DFT results

Calculations on heavily Sb-doped Si₃Ge (P-4m2) with 1.04% substitution on the Si sublattice (3.8×10²⁰ cm⁻³) (ordered-alloy crystal, periodically repeated neutral dopant, C2v site next to 2 Si and 2 Ge, fixed undoped r2SCAN cell, no spin–orbit coupling) with r²SCAN (remark: not checked against measurements; another form is close in energy, and other methods may prefer it; the sampled k-points may miss some valleys) yield a Fermi energy measured from the bottom of the conduction band in the dopant-free host with as many added electrons and a uniform neutralizing background of 0.298 eV. Calculations on the gas-phase ligand exchange NiCl2 + Si(CH3)3(N(CH3)2) → Ni(N(CH3)2)Cl + SiCl(CH3)3 with ωB97M-V//ωB97X-D3(BJ) yield an Eckart tunnelling factor κ at 100 °C for the highest TS of 1, an Eckart tunnelling factor κ at 200 °C for the highest TS of 1, an Eckart tunnelling factor κ at 300 °C for the highest TS of 1 and an Eckart tunnelling factor κ at 400 °C for the highest TS of 1.